| compound | space group | system | functional | remark | result |
|---|---|---|---|---|---|
| antiparallel bilayer of boron phosphide in Ab Cb stacking | - | registry given bottom first, anions in caps | r2SCAN+rVV10 | not checked against measurements | energy relative to Ab Ba stacking -41.44 meV per unit cell |
| amorphous In-Zn oxide (In:Zn = 1:2) | - | O atom (bonded to 1 In and 3 Zn; 3.60 Å from the defect) at an O vacancy with one H 2.6 Å away (charge -1; as H on metal; the missing O was bonded to 2 In and 1 Zn; the metals nearest to the vacant site are Zn at 1.7 Å, In at 1.7 Å, In at 1.9 Å, In at 3.2 Å and Zn at 3.7 Å) | DFT-r2SCAN | not checked against measurements; a learned potential made the glass; metals trap two of the electrons, and in HSE06 such forms are almost never as stable as charge +1; without the cell's charged background, about 0.2 eV higher per unit of positive charge; with the core hole its sign may differ | initial-state O 1s binding energy relative to the average for oxygen in the defect-free film 0.26 eV; change in the atom's initial-state O 1s binding energy on introducing the defect -0.16 eV |
| isolated H adatom on the clean (010) surface of NiSi (space group Pnma, shortest axis b) | - | - | rev-vdW-DF2 | the same calculation in r2SCAN+rVV10 missed its lab check on barriers; probably depends on the cell's size; the thin slab distorts; the surface is metastable, as it has a lower form | surface migration energy by the hopping mechanism, easiest direction 0.650 eV; activation energy for adatom hopping in the second easiest direction 0.673 eV |
| otherwise H-covered Si(001) with a (2×1) reconstruction | - | reaction AsHC(CH3)3* → AsH2* + CH2C(CH3)2(g) (β-hydride elimination; the group's β H atom goes to the As atom that bore the alkyl) at the two atoms of one dimer (Si-AsHC(CH3)3 and Si-H), periodic surface cell, 2.36 nm² | rev-vdW-DF2//r2SCAN+rVV10 | not checked against measurements | ΔE_rxn (separated products) 1.05 eV; ΔE_rxn (adsorbed products, before desorption) 0.85 eV; ΔE_des of the gaseous product 0.20 eV |
| the aqueous cleavage of the Ge-Ge bond of GeH2(GeH3)-GeH3 (a cluster model of germanium) by HF | - | 1 further explicit water, etchant at 1 mol/L, direct path with no adduct | LC-ωPBE-D3(BJ)/SMD//B3LYP-D4 | this method missed its lab check; the change with temperature is unreliable; ωB97M-V's barriers for Ge and SiGe are far above those from measured etch rates | log10 of the per-bond transition state theory rate in s⁻¹ at 80 °C in 1 M etchant -18.2 |
| monoclinic HfO₂ | P2₁/c, monoclinic | Mg–N complex (Mg_{Hf}–N_{O}), charge 0, spin 1/2, on the O site with 3 Hf at a mean 2.08 Å, about C1 symmetry, nucleus: Hf with 7 O at 2.05 to 2.25 Å, 3.02 Å from the atom with the most spin | PBEsol on HSE06 geometries | the isotropic part lacks core polarization | isotropic hyperfine coupling constant of ¹⁷⁷Hf 22.3 MHz; ¹⁷⁷Hf dipolar HFC A_dip (A∥ = A_iso + 2A_dip) 2.57 MHz |
| a-InGaZnO₄ terminated by OH at an areal density of 6.9 nm⁻² | - | band of the Ga-O stretch of O bonded to Ga, In and Zn (mixed with the Zn-O stretch of O bonded to two Ga and two Zn; one mode per cell) at the reacting site before the step O-H* + O-ZnEt* → (O)2Zn* + C2H6 (earlier: ZnEt2 binds at O-H and loses Et as C2H6), supercell cross-section 1.2 nm² | DFT-PBEsol | such values missed their lab check in r2SCAN+rVV10; one small patch, and a learned potential made the glass; less sure, as it couples to atoms that were held | harmonic vibrational frequency 500 cm^-1 |
| sapphire (Al₂O₃) | - | Ga–La complex (Ga_{Al}–La_{Al}), charge +2, spin 1, about C1 symmetry, nucleus: O with 4 Al at 1.87 to 2.24 Å and 1 O at 2.11 Å, 7.3 Å from the atom with the most spin | DFT-HSE06 | - | ¹⁷O Fermi contact term -28.3 MHz; electron–nuclear dipolar coupling constant T for ¹⁷O (A∥ = A_iso + 2T) -46.0 MHz; quadrupolar coupling constant χ of oxygen-17 -9.41 MHz; η_EFG 0.35; net spin within the atom's Voronoi cell 0.561 electrons; s-projected spin magnetization within the atom's PAW sphere 0.011 electrons |
| Ta | Im3̄m, cubic | vacancy-assisted Fe migration, occupying the Ta lattice site, associated with a missing Ta atom | DFT-r2SCAN | - | QTAIM (Bader) net atomic charge of Fe at the saddle point -0.35 e; m_Fe at the TS 2.60 μ_B; V_rel (saddle point) -11.3 Å³; d_min(Fe-Ta) at the TS 2.72 Å |
| surface reaction HI_ad → H_ad + I_ad on Ru(0001) in the presence of 11.8 preadsorbed F per nm² | - | cell cross-section 1.02 nm^2 | optB88-vdW//rev-vdW-DF2 | the same calculation in rev-vdW-DF2 missed its lab check on clean surfaces' barriers | activation barrier relative to the adsorbed reactant 0.60 eV; reverse activation energy relative to the separately adsorbed products 1.33 eV |
| clean mixed-dimer 2×4 reconstruction of GaP(001) | - | reaction Sb(CH3)3(g) → Sb(CH3)2* + CH3* (dissociative adsorption; Sb(CH3)2 goes to the P atom and CH3 to the Ga atom) at the two atoms of one dimer (bare Ga and bare P), slab area 2.36 nm² per cell | r2SCAN+rVV10 | charges from the smooth valence density | Σq_Bader over the gas-derived atoms at the TS 0.08 e; combined Bader charge of the gas-phase-derived atoms in the adsorbed product state -0.07 e |
| silyl-transfer reaction MoOCl₃ + Si₂Cl₆ → MoO(SiCl₃)Cl₂ + SiCl₄ in the gas phase | - | - | r2SCAN-D4//ωB97X-D3(BJ) | not checked against measurements | Δ‡H at 298 K (doublet PES, referenced to separated reactants) 167.7 kJ mol⁻¹ |
| diamond (C) | - | substitutional Se (Se_{C}), charge -1, spin 1/2, about Cs symmetry, nucleus: C with 4 C at 1.52 to 1.56 Å, 2.56 Å from the atom with the most spin | r2SCAN on HSE06 geometries | this charge is never the stable one; probably depends on the cell's size; in a test radical the isotropic part was over 25% off the all-electron value | carbon-13 contact hyperfine coupling 35.4 MHz; dipolar part of the ¹³C hyperfine interaction, (A∥ − A_iso)/2 0.49 MHz |
| Ir | Fm3̄m, cubic | brittle cleavage along a (111) sheet of Ni solutes occupying Ir lattice sites, 3.91 Ni atoms/nm² (1 per 4 primitive surface cells), charge-neutral supercell, cleaved between atomic layers 2.22 Å apart | DFT-r2SCAN | this method missed its lab check; r2SCAN probably overstates the clean faces' magnetism | segregation energy per Ni atom from the bulk to the relaxed fracture surface (negative for an embrittler) 0.04 eV; change in relaxed work of separation ΔW_sep/W_sep,0 relative to the pure crystal 0.5 % |
| H-Ge(110) surface with each top Ge atom singly terminated | - | etch step (*Ge)(*GeH)GeF2 + HCl(g) → (*GeH)GeClF2 + *GeH (HCl breaking the Ge-Ge back bond; once the site has reacted with 1 HF), supercell cross-section 1.36 nm² | r2SCAN+rVV10 | - | interatomic distance between the newly bonded Ge and Cl atoms in the product 2.16 Å; interatomic distance between the newly bonded Ge and H atoms in the product 1.54 Å |
| Mo₂C | Pbcn, orthorhombic | O interstitial defect (Oᵢ), O₂ partial pressure of 1 bar, provided no compound precipitates | r2SCAN+rVV10 on rescaled r2SCAN geometries | not checked against measurements; the lowest interstitial has a host atom off its site, which may take a high barrier to reach; in the undisturbed crystal it would dissolve less, bind to vacancies more strongly and perhaps move faster; beyond the dilute limit, so only a formal value | log₁₀ c_eq (dissolved O atoms per host atom, T = 100 °C) 1.9; log₁₀ c_eq (dissolved O atoms per host atom, T = 400 °C) -1.1 |
| WSi₂ | I4/mmm, tetragonal | Rh solute, Δμ_i ≤ 0 and vacancy E_f ≥ 0 as the only bounds on the rich limits, no limits from other compounds | DFT-r2SCAN | not checked against measurements; may not be converged with the cell's size; this route is in doubt | equilibrium activation energy for diffusion by the interstitial mechanism, relative to its most stable site (W-rich limit) 6.52 eV; equilibrium activation energy for diffusion by the interstitial mechanism, relative to its most stable site (Si-rich limit) 7.46 eV |
| Zr | P6₃/mmc, hexagonal | interstitial Li diffusion | DFT-r2SCAN | - | m_Li at the TS 0 μ_B; V_rel (saddle point) 14.3 Å³; d_min(Li-Zr) at the TS 2.44 Å |
| planar-constrained hexagonal h-ZnO doped with In on 12.5% of cation sites and charge-balanced by 6.25% cation vacancies | - | stress-free, Zn₃₉In₆O₄₈ SQS supercell, one configuration | r2SCAN+rVV10 | not checked against measurements | relative energy (wurtzite phase = 0) 53.1 meV per formula unit |
| V_C-H complex near the interface of SiO₂ on polar 4H-SiC faces | - | 4H-SiC(0001) Si-face/SiO₂, interface no. 1, 3.8 Å on the semiconductor side | DFT-r2SCAN | one site in one model; not checked against measurements | binding energy of H relative to a free H atom (positive if bound), charge state +2 before and after binding 2.00 eV; binding energy of H relative to a free H atom (positive if bound), charge state +1 before and after binding 2.76 eV; binding energy of H relative to a free H atom (positive if bound), charge state 0 before and after binding 2.57 eV; binding energy of H relative to the gas-phase atom (Fermi energy at the valence-band maximum of 4H-SiC, positive if favourable) 2.23 eV; H binding energy relative to the gas-phase atom (positive when bound, E_F midway between the VBM and CBM of 4H-SiC) 2.76 eV |
| P42/nmc tetragonal HfO₂, Ca on 6.25% of cation sites, compensating O vacancies on 3.12% of O sites | - | in-plane lattice fixed to the polar phase's (111) plane at 0% biaxial strain, most stable orientation of this phase, one Hf₃₀Ca₂O₆₂ special quasirandom structure | DFT-r2SCAN | not checked against measurements; the tetragonal cell is distorted, and is tetragonal only on average | calculated bandgap (counting any defect levels) 4.7 eV |
| near-interfacial C_i defect in the Al₂O₃-on-4H-SiC(0001) structure | - | 0.5 Å into the amorphous Al2O3 from interface 2, the C face, (000-1), of 4H-SiC against Al2O3, bonded to 1 C + 3 Si at charge +2, bonded to 2 Al + 1 C + 1 Si at charge -4, Fermi level at the VBM of 4H-SiC, against graphite | DFT-HSE06 | one site in one model; includes a wider rearrangement of the stack; not checked against measurements | ΔH_f (q = 0) 1.86 eV |
| zircon-type HfSiO₄ | - | Cu substituting for Hf (Cu_{Hf}), spin-polarized, total moment 3 μB at charge state 0 and 2 μB at charge state -1 | DFT-HSE06 | the same atoms are lower as another defect; the spin is unsure; from an extrapolated curve; such barriers missed their lab check, and real ones can be far lower | hole capture barrier E_b (classical, CCD, initial charge state q = -1) 0.00 eV |
| 2H-AlN | - | Pd substituting for Al (Pd_{Al}), charge -2, spin 1/2, about Cs symmetry, nucleus: Al with 4 N at 1.89 Å, 5.04 Å from the atom with the most spin | DFT-HSE06 | the isotropic part lacks core polarization | smallest-magnitude principal value of the ²⁷Al hyperfine tensor 9.18 MHz; intermediate-magnitude principal component of A(²⁷Al) 9.19 MHz; largest-magnitude principal component of A(²⁷Al) 12.2 MHz |
| Mo3Si | Pm-3n | Be on Si's site | RPBE on r2SCAN geometries | not checked against measurements | Be impurity formation energy, referenced to bulk Be and bulk Si 0.84 eV |
| C-substituted perovskite BaZrO₃ (1 C on Zr sites per 8 formula units) | - | stress-free, space group Cm, pseudocubic axes a ≤ b ≤ c | DFT (LDA) | the same calculation in PBEsol on the r2SCAN+rVV10 structure missed its lab check | a-axis high-frequency permittivity ε_∞ 4.63; optical dielectric constant along the b axis 4.67; optical dielectric constant along the c axis 4.67 |
| amorphous In-Ga-Zn oxide (In:Ga:Zn = 2:3:1) | - | O atom (neighbours Ga at 1.82 Å (which has 4 O), Zn at 1.94 Å (4 O), In at 2.13 Å (5 O)), defect-free, quenched sample 5, 1 eV broadening, energy scale calibrated to ZnO's measured peak | r2SCAN with half a core hole | such values missed their lab check; a learned potential made the glass | X-ray absorption onset E_onset at the O K edge (0.25 Mb criterion) 532.06 eV; centre of gravity of the oxygen K-edge X-ray absorption spectrum over 528–548 eV 538.84 eV; E_peak (O K-edge XAS, peak 1 of 2) 533.9 eV; O K-edge XAS peak position (peak 2 of 2) 536.8 eV |
| Si₃H₈* → SiH₃SiHSiH₃* + H* on Co/Si-terminated CoSi(100) with 1.9 (EtCp) per nm² already adsorbed | - | cell cross-section 1.56 nm^2 | harmonic transition-state theory on optB88-vdW//rev-vdW-DF2 | the same calculation in rev-vdW-DF2 missed its lab check on clean surfaces' barriers; the barrier may be too high, as the path starts above the reactants' lowest state | base-10 logarithm of the per-site reverse rate constant in s⁻¹ at 300 °C and unit coverages 4.9; base-10 logarithm of the reaction probability per incident gas molecule at 300 °C, if not blocked by the layer 0.0 |
| Ge diffusion along the Σ5(310)[001] STGB in fcc Au | - | - | RPBE | the same calculation in r2SCAN missed its lab check | E_segr vs the solute in its ground-state site in bulk Au (<0 = bound) -0.39 eV |
| isolated Ag adatom on Cu(100) under 3% biaxial compressive strain | - | - | r2SCAN+rVV10 | not checked against measurements | surface migration energy by the hopping mechanism, easiest direction 0.378 eV |
| bare Rh(111) | - | band of the in-plane vibration of H bonded to three Rh (the lower in wavenumber of 2 such; one mode per cell) at the reacting site before the step OMe* + H* → MeOH (earlier: MeOH dissociates at a bond to H), 1.0 nm² cell | DFT-PBEsol | not checked against measurements | surface-normal component of the infrared intensity per cell 0.1 km/mol |
| cleavage of SiHCl₃* into SiHCl₂* + Cl* on a tetragonal MoSi₂(112) slab terminated by Si and pre-covered by 8.1 CO per nm² | - | cell cross-section 1.24 nm^2 | r2SCAN+rVV10//rev-vdW-DF2 | the same calculation in rev-vdW-DF2 missed its lab check on clean surfaces' barriers; the layer has a lower arrangement that the search missed; the barrier may be too high, as the path starts above the reactants' lowest state; the surface itself rearranges; counts from the reactant's rearranged layer; the top may be too high, as its layer is in a higher form than the reactant's; may include a further rebuilding of the surface; a lower path, on which other bonds change too, may exist | transition-state energy relative to the gas-phase reactant 1.59 eV |